Within HSE06 on r2SCAN geometries, an O atom (bonded to 2 Ga and 1 Zn at 1.82 to 2.10 Å) in amorphous InGaZnO4 with a low mass density of 4.75 g cm⁻³ (defect-free, quenched sample 8) (remark: such values missed their lab check; a learned potential made the glass) is found to have a quadrupole coupling C_Q of ¹⁷O of 5.06 MHz.